First-principles data

| Formula | Symmetry | Case | Functional | Remark | DFT-r2SCAN reaction barrier for H2 dissociation starting from the free molecule and clean surface [eV] | Final-state energy for H2 dissociation onto adjacent sites (r2SCAN) [eV] | ETS(H2 dissociation, r²SCAN) [eV] |
|---|---|---|---|---|---|---|---|
| Mg6CdIn | P-6m2 | (0001) face | r²SCAN | on the Mg3In side of (0001), next to In and Mg | 1.046 | 0.20 | 1.05 |
| Mn3WSe6 | R3 | (11-23) face | r²SCAN | on the Mn2Se3 side of (11−23), next to Mn and Se | 0.796 | 0.46 | 0.80 |